Q: What does DFT (r2SCAN) give for CsTlWO4 [C2/c]?
A: The net spin moment is 0.00 μB/atom.

Q: What does rev-vdW-DF2 give for rhombohedral As2Te2Se [R-3m, #166]?
A: The net spin moment is 0.00 μB/atom.

Q: What does r2SCAN+rVV10 give for tetragonal LiKSe [P4/nmm, #129]?
A: The net spin moment is 0.00 μB/atom.

Q: What does rev-vdW-DF2 give for tetragonal Bi4Y2BaTe2 [P4mm, #99]?
A: The net spin moment is 0.00 μB/atom.

Q: What does r2SCAN+rVV10 give for hexagonal BeNaN [P-6m2, #187]?
A: The net spin moment is 0.00 μB/atom.

Task: estimate the DFT (r2SCAN) result for hexagonal Zr2CAs [P6_3/mmc, #194].
Answer: net spin moment 0.00 μB/atom

Task: estimate the DFT (r2SCAN) result for CuBe2GaSe4 [I-4].
Answer: net spin moment 0.00 μB/atom

Q: What does r2SCAN+rVV10 give for KAcPo2 [P3m1]?
A: The net spin moment is 0.00 μB/atom.

Q: What does DFT (r2SCAN) give for hexagonal Al3Be2Y [P6/mmm, #191]?
A: The net spin moment is 0.00 μB/atom.

Task: estimate the DFT (r2SCAN) result for trigonal TeO2 [P3_121, #152].
Answer: net spin moment 0.00 μB/atom

Task: estimate the r2SCAN+rVV10 result for CaSc2S4 [Cmcm].
Answer: net spin moment 0.00 μB/atom

Q: What does r2SCAN+rVV10 give for orthorhombic ScRbBrCl2 [Cmcm, #63]?
A: The net spin moment is 0.00 μB/atom.

Q: What does DFT (r2SCAN) give for L10 AuCu?
A: The net spin moment is 0.00 μB/atom.

Q: What does DFT (r2SCAN) give for SrS2 [I4/mcm]?
A: The net spin moment is 0.00 μB/atom.

Q: What does r2SCAN+rVV10 give for trigonal ZnICl [P3_1, #144]?
A: The net spin moment is 0.00 μB/atom.

Task: estimate the r2SCAN+rVV10 result for monoclinic K2S2O5 [P2_1/m, #11].
Answer: net spin moment 0.00 μB/atom

Task: estimate the DFT (LDA) result for hexagonal Pd2Si.
Answer: net spin moment 0.00 μB/atom

Task: estimate the DFT (r2SCAN) result for hexagonal Mg3SrLi2 [P6/mmm, #191].
Answer: net spin moment 0.00 μB/atom

Q: What does DFT (r2SCAN) give for monoclinic NbCuK2S4 [C2, #5]?
A: The net spin moment is 0.00 μB/atom.

Task: estimate the DFT (r2SCAN) result for rhombohedral AlCu2Ba [R-3m, #166].
Answer: net spin moment 0.00 μB/atom

Q: What does r2SCAN+rVV10 give for trigonal Ag3Rb2BH4 [P3, #143]?
A: The net spin moment is 0.00 μB/atom.

Q: What does DFT (r2SCAN) give for trigonal Al6Pd3Li [P-3m1, #164]?
A: The net spin moment is 0.00 μB/atom.

Q: What does r2SCAN+rVV10 give for Hf(CN2)2 [P2/c]?
A: The net spin moment is 0.00 μB/atom.

Q: What does hybrid DFT (HSE06) give for K3NaP2O6F2 [P-3m1]?
A: The net spin moment is 0.00 μB/atom.

Q: What does DFT (r2SCAN) give for orthorhombic HgOHF [P2_12_12_1, #19]?
A: The net spin moment is 0.00 μB/atom.

Q: What does r2SCAN+rVV10 give for wurtzite-derived Mg2SbN3?
A: The net spin moment is 0.00 μB/atom.

Task: estimate the HSE06+D3 result for rhombohedral WS2 [R3m, #160].
Answer: net spin moment 0.00 μB/atom

Q: What does optB86b-vdW give for monoclinic Zr4HI5 [C2/m, #12]?
A: The net spin moment is 0.00 μB/atom.

Q: What does DFT (r2SCAN) give for tetragonal Cu4RbPoS2 [P4/mmm, #123]?
A: The net spin moment is 0.00 μB/atom.

Q: What does DFT (r2SCAN) give for monoclinic BiKF4 [P2_1/m, #11]?
A: The net spin moment is 0.00 μB/atom.

Task: estimate the HSE06+D3 result for trigonal Bi4GeTe6S [P-3m1, #164].
Answer: net spin moment 0.00 μB/atom

Task: estimate the DFT (r2SCAN) result for monoclinic Cu3Li2NaN2 [C2, #5].
Answer: net spin moment 0.00 μB/atom